We ran DFT (PBEsol) on Mo2GeSi3 in Amm2 (+1.6% strain applied along the [100] axis) and found that its calculated bandgap energy is 0.00 eV.

Measurements on unstrained SnHgCu2Se4 (stannite, I-42m) find a band gap of 0.17 eV (300 K, direct). When SnHgCu2Se4 in I-4 (biaxial ε∥ = -1%, (001) plane) is calculated with PBEsol+D3(BJ), the calculated bandgap energy is 0.00 eV.

We ran SCAN on GeGa2Te4 in I-4m2 (with the lattice vectors of GeSc2Te4) and found that its calculated bandgap energy is 0.00 eV.

When LiAgGeS3 in P21 is calculated with HSE03, the calculated bandgap energy is 2.40 eV.

As measured, Al0.5In0.5N (alloy, wurtzite, P63mc) has an optical gap of 2.56 eV (film, sputtered on sapphire, degenerate n-type 10^20-10^21 cm-3, Burstein-Moss shifted). When InAlN2 in P3m1 (-1% biaxial strain in the (0001) plane) is calculated with HSEsol, the calculated bandgap energy is 1.87 eV.

We ran HSE06@PBE on GeSi11 in Cm (+3.6% equibiaxial strain in (001), other strain components zero) and found that its calculated bandgap energy is 0.94 eV.

We ran HSE06 hybrid DFT on tetragonal perovskite TiPbO3 (-3% strain applied along the [100] axis) and found that its calculated bandgap energy is 3.24 eV.

When In2GaAlAs4 in Pmm2 is calculated with DFT (PBEsol), the calculated bandgap energy is 0.19 eV.